Calculated properties

compound  case  method  remark  electron affinity (EA) based on the bulk conduction band edge, averaged over the top and bottom surfaces [eV]
t-Hf0.5Zr0.5O2 (100) slab in vacuum (P42/nmc, 8 cation layers)  indices in the a, b, c = 3.6, 3.6, 5.2 Å setting, Hf/Zr alternating plane by plane, after adsorption of 3 NH3 per side per 37 Å² cell  one-shot HSE06 on r2SCAN+rVV10 orbitals and geometries  not checked against measurements; some molecules are loosely bound and turn easily; sensitive to the arrangement of H; the k-mesh can miss a band edge  0.20